crystal; symmetry; case; method; result
Nb3 S5 Te3 Zr1; P3m1; -; rVV10; bulk modulus 40 GPa
InBPSb; R3m; -; PBEsol; energy of formation 0.21 eV per atom
sodium bismuth selenide (Na3BiSe4); Cmmm; -; HSE06; computed band gap 0.00 eV
CdPb2S3; Immm; on the lattice of MgPb2S3; HSE06; computed band gap 1.00 eV